According to DFT-PBEsol, Be2ZnCdO4 (Pm, monoclinic) (-0.5% uniaxial strain along [100]) has a volume of 9.7 Å³ per atom.

According to DFT-PBE, Ir4C (Pm-3m, cubic) has a volume of 13.5 Å³ per atom.